Computed values

rVV10 predicts that PdAuTiMg [#216] has an elastic constant C44 of 55.69 GPa, a Poisson's ratio (Hill average) of 0.354, a longitudinal speed of sound in a polycrystal of 4.325 km/s, a transverse speed of sound in a polycrystal of 2.056 km/s and an elastic Debye temperature of 267.6 K. BEEF-vdW predicts that CaYB4 [P6/mmm] (remark: without LO-TO splitting) has a highest zone-center phonon of 615 cm-1. PBEsol+D3(BJ) predicts that CdB2O4 [#66] (remark: doubtful: it includes the strain energy of another functional's geometry) has a formation energy of -2.05 eV/atom. In the lab, ZrPbO3 (Pbam) shows an electronic permittivity of 4.8 and a refractive index of 2.16 (at 589 nm, least principal value). DFT (r2SCAN) predicts that ZrPbO3 [#11] has a mean electronic relative permittivity of 5.742 and a long-wavelength refractive index (mean over directions) of 2.396.